Calculated properties

When the aqueous oxidation of the Si-As bond of SiF3-AsH2 (a cluster model of arsenic-doped silicon) by HO2⁻ (multistep oxidation in 1 M etchant with 3 extra explicit solvent waters) is calculated with ωB97M-V/SMD//B3LYP-D4 (remark: this method missed its lab check; no saddle was found, so a constrained structure stands in for it; in ωB97M-V/SMD it lies below a neighboring minimum, so is no barrier from that side), the Gibbs energy of the first transition state relative to the separated reactants (Si-O forms, 25 °C) is 22.0 kJ/mol.

We ran G0W0@ωB97X-D3(BJ)//ωB97X-D3(BJ) on gaseous HfOI (name: iodooxohafnium) (remark: not checked against measurements) and found that its binding energy of occupied level 7 (counted from the highest, with levels of like energy grouped) is 11.8 eV, its binding energy of occupied level 8 (counted from the highest, with levels of like energy grouped) is 20.8 eV and its binding energy of occupied level 9 (counted from the highest, with levels of like energy grouped) is 26.5 eV.